First-principles data

| compound | symmetry | theory | result |
|---|---|---|---|
| monoclinic AgBiTe (1 0 0) | #12 | r2SCAN+rVV10 | WF 4.44 eV |
| hexagonal ZrCoGa (20-21) | #189 | DFT-r2SCAN | surface energy σ 2.00 J/m^2 |
| monoclinic AgCd2InS4 | #8 | r2SCAN+rVV10 | theoretical smallest direct gap 0.56 eV |
| tetragonal MgBeO2 | #122 | DFT-r2SCAN | E_f -2.83 eV/atom |